monoclinic As₂Se₃, Sc at the As position, 4e position, CN = 3 (Se), average neighbour distance 2.42 Å / DD-RSH-CAM / shortest Sc–Se bond length, q = +2: 2.60 Å / magnitude of the Sc displacement from its lattice site for defect charge +2: 1.19 Å / shortest Sc–Se bond length, q = 0: 2.56 Å / magnitude of the Sc displacement from its lattice site for defect charge 0: 0.51 Å / shortest Sc–Se bond length, q = -1: 2.63 Å / magnitude of the Sc displacement from its lattice site for defect charge -1: 0.64 Å